Calculated properties

Compound & Symmetry & Case & Method & Remark & out-of-plane expansion at the sheet [Å] \\
\hline
copper & Fm$\bar{3}$m, No. 225 & (111) cleavage with Sn replacing Cu atoms at the fracture plane, 18.09 Sn per nm² or 1 per primitive cell of the plane, neutral cell, cut between atomic planes 2.06 Å apart, with Sn in the crystal before cleaving & r2SCAN meta-GGA & estimated from the stress that remains & 1.05 \\